## D022 NbNi3(100) slab, 3.6 Å slab
vdW-DF-C09 results
WF: 4.32 eV

## L12 AlCu3(111) slab in Pm-3m, 4.3 Å slab
PBEsol results
remark: doubtful
WF: 4.69 eV